First-principles data

Q: What does TM give for MnCr2GeSe6 (R3, no. 146)?
A: The DOS within ~0.2 eV of E_F is 0.348 states/eV per atom, the spin polarization P close to the Fermi level is 61.90 % and the maximum atom-resolved spin moment is 3.708 μ_B.